DFT results

At the DFT (r2SCAN) level, MnS2 in Pnnm (under uniaxial strain of +1.5% in the [100] direction, other dimensions fixed) (remark: doubtful) shows a density of states within about 0.2 eV of the Fermi level of 0.205 states/eV per atom.
At the PW91 level, an atomically thin sheet of MoSe2 (uniaxially strained in-plane by +1.2%, normal to a shortest lattice vector) shows a hole mass (harmonic mean over directions) of 0.651 m_e.
At the DFT (LDA) level, ordered Cd0.5Zn0.5SnO2 in P4mm shows a hole mass (harmonic mean over directions) of 0.687 m_e.
At the GLLB-SC level, ScAl4BN6 in P3m1 (cell parameters taken from YAl4BN6) shows a hole mass (harmonic mean over directions) of 0.866 m_e.
According to DFT (LDA), cubic PbTiO3 in Pm-3m (started as Pm-3m) has a formation energy of -2.57 eV per atom. Experiment gives PbTiO3 (distorted CaTiO3 type, P4mm) a formation enthalpy of -286.5 kcal/mol (298 K).
According to DFT (LDA), Fe3Co3Mg2C2 in P4mm (under uniaxial strain of +0.5% in the [110] direction) has a magnetic moment of 0.49 μB per atom.
At the mBJ level, SrCaZr2O6 in P4/mmm (remark: doubtful) shows a hole mass (harmonic mean over directions) of 1.536 m_e.
At the DFT-PBEsol level, Ti2CrN3 in P-3m1 (under +2.25% shear between [1-100] and [0001]) shows a density of states within about 0.2 eV of the Fermi level of 0.481 states/eV per atom, a spin polarisation near the Fermi level of 13.63 %, a largest spin moment on one atom of 2.038 μB, an energy relative to the unstrained cell of 3.026 meV/atom and a shear stress of 4.685 GPa.
At the DFT-PBEsol level, WSiC2 in P3m1 (+2.25% shear strain between [11-20] and [0001]) shows a mean distance to the nearest neighbour of 1.940 Å, a shortest distance from C to its first shell of neighbours of 1.887 Å and a longest distance from C to its first shell of neighbours of 2.098 Å.
At the Stillinger-Weber (force field) level, ordered Hg0.5Cd0.5Se0.5Te0.5 in P3m1 shows an elastic constant C44 of 18.58 GPa, a Poisson's ratio (Hill average) of 0.310, a longitudinal speed of sound in a polycrystal of 3.244 km/s, a transverse speed of sound in a polycrystal of 1.701 km/s and an elastic Debye temperature of 181.0 K.
At the PBE0@PBE level, In2GaAlP4 in P3m1 shows a calculated band gap of 2.09 eV. When Al0.25Ga0.25In0.5P (alloy, F-43m) is measured, the band gap is 2.25 eV (disordered alloy, at direct-indirect crossover composition).
At the DFT-PBEsol level, chalcopyrite CuInSe2 in I-42d (under uniaxial strain of +2.4% in the [110] direction, other dimensions fixed) shows a mean distance to the nearest neighbour of 2.467 Å, a shortest distance from In to its first shell of neighbours of 2.631 Å and a longest distance from In to its first shell of neighbours of 2.642 Å.
According to PET-OMAD-S (machine-learned potential), ordered GaP0.5Sb0.25As0.25 in Cm (-1.2% equibiaxial strain in (001)) has a volume of 22.3 Å³ per atom.
At the DFT (LDA) level, ErPtCu4 in F-43m shows a volume of 13.5 Å³ per atom.
According to GW (G0W0@PBE), marcasite-type RuP2 in Pnnm has a calculated band gap of 0.87 eV. Experiment gives it an optical gap of 0.8 eV (300 K, direct).
At the CHGNet 0.3.0 (machine-learned potential) level, YBaCuFeO5 in P4mm (+2.4% (001) biaxial strain, out-of-plane dimension fixed) shows an energy relative to the unstrained cell of 14.34 meV/atom and a mean in-plane stress, positive in tension of 6.584 GPa.
According to DFT-PBE, In3AlP3As in Amm2 has a formation energy of -0.06 eV per atom.
At the DFT-PBEsol level, SnZn4O5 in Imm2 shows a formation energy of -1.35 eV per atom.
At the PET-OMat-S (machine-learned potential) level, ordered Ta0.2Nb0.8P in P-6m2 shows a shear modulus (Hill average) of 117.7 GPa, a Young's modulus (Hill average) of 291.7 GPa, an elastic constant C11 of 270.1 GPa, an elastic constant C12 of 119.8 GPa, an elastic constant C13 of 125.5 GPa and an elastic constant C33 of 436.8 GPa.
At the PET-OMAD-S+D3(BJ) (machine-learned potential) level, pyrite-type RuS2 in Pa-3 (under an applied pressure of 3 GPa) shows a lowest optical phonon at the zone centre (negative if imaginary) of 182.9 cm⁻¹.
According to GFN1-xTB (tight binding), In3PAs2 in Pmm2 (-1% biaxial strain in the (001) plane) (remark: without LO-TO splitting) has a highest zone-center phonon of 339 cm⁻¹.
According to PET-OMAD-S (machine-learned potential), Cd6SeSTe4 in P3 has a volume of 31.5 Å³ per atom.
According to DFT-PBEsol, ordered Hf0.5Zr0.25Ti0.25O2 in Pmm2 (under an applied pressure of 4.5 GPa) (remark: doubtful) has an electron effective mass of 2.05 electron masses.
At the PET-OMat-S (machine-learned potential) level, CaMnSb2 in I4/mmm (remark: not the ground state) shows a bulk modulus of 32 GPa.
At the optB88-vdW level, Ti2CuAl in Cmmm (at 2 GPa) shows a volume of 15.0 Å³ per atom.
According to MACE-MPA-0 (machine-learned potential), defect stannite ZnIn2Se4 has a formation energy of -0.61 eV per atom.
At the DFT-PBE level, B2 ZrRu in Pm-3m (under an applied pressure of 8 GPa) (remark: doubtful) shows a mean Fermi velocity of 6.761 10⁵ m/s.
At the PET-OMat-S (machine-learned potential) level, tetragonal BaO2 in I4/mmm (under uniaxial strain of -1% in the [100] direction) shows an energy relative to the unstrained cell of 0.521 meV/atom and a uniaxial stress, positive in tension of -0.963 GPa.
At the DFT-PBE level, TeMoO6 in Cmcm shows a volume of 13.9 Å³ per atom.
At the DFT-PBEsol level, Au (+1.5% equibiaxial strain in (001)) shows a density of states within about 0.2 eV of the Fermi level of 0.295 states/eV per atom and a mean Fermi velocity of 13.15 10⁵ m/s.
At the WC level, VNbC2 in P-6m2 (under an applied pressure of 15 GPa) shows a calculated band gap of 0.00 eV.
According to PET-OMat-S (machine-learned potential), a sheet of H2ZnO2 has a lowest optical phonon at the zone centre (negative if imaginary) of 202.5 cm⁻¹.